LAK on r2SCAN geometries gives an O atom (bonded to 1 In and 2 Ga at 1.83 to 2.11 Å) in a-InGaZnO4 at a low density of 5.53 g/cm³ (defect-free, quenched sample 5) (remark: such values missed their lab check; a learned potential made the glass) a ¹⁷O quadrupole coupling constant (C_Q) of 5.25 MHz.